Sr3NbAl2O9 [P-3m1], neutral Nb-on-Al antisite, 45-atom cell, from the pure elements; GGA-PBEsol; defect formation energy: -3.3 eV
hexagonal AgGa3Al [P63mc, no. 186], neutral Ga vacancy defect (Vac_Ga) (next to 3 Al and 9 Ga), 40-atom cell, μi = μi(pure element); HSE (remark: doubtful: it includes the strain energy of another functional's geometry); defect formation energy: 0.2 eV